Computed values

[r2SCAN+D3(BJ)] HfPt2Se5Te (Cm, No. 8): mean bond length between the Hf site and its 8 nearest neighbours = 2.881 Å